Calculated properties

With r²SCAN, we obtain for the (110) surface of zirconium silicide (Zr<sub>2</sub>Si<sub>3</sub>) (space group Pmma, No. 51) a surface energy σ of 1.7 J m-2.
With HSE06, we obtain for La<sub>2</sub>YMgO<sub>5</sub>Cl (space group Pcca, No. 54) a calculated band-gap energy of 4.3 eV.